Calculated properties

When Li2Ba2ZrSe4S (Cm) is calculated with HSE06 (remark: doubtful: it includes the strain energy of another functional's geometry), the alloy formation enthalpy from the C2/m parent compounds Li$_2$Ba$_2$ZrS$_5$ and Li$_2$Ba$_2$ZrSe$_5$ is 8.207 meV/atom.